Simulation summary

The (001) face of Rh$_5$Cr$_2$ (C2/c) (13.5 Å thick layer) was studied in r2SCAN meta-GGA (remark: doubtful), where its E$_{surf}$ equals 1.85 J m-2.

Within GGA-PBEsol, the (11$\bar{2}$0) face of SnIn$_2$SrO$_6$ (R$\bar{3}$) (8.3 Å thick layer) is found to have an E$_{surf}$ of 1.04 J m-2.

Within GGA-PBEsol, the (010) face of Sn$_5$PbSe$_6$ (C2/m) (6.3 Å thick layer) is found to have an E$_{surf}$ of 0.57 J m-2.

The (001) surface of Fe5Co6Si (Immm) (11.8 Å film) was studied in PET-OMat-S (machine-learned potential), where its E$_{surf}$ equals 2.36 J m-2.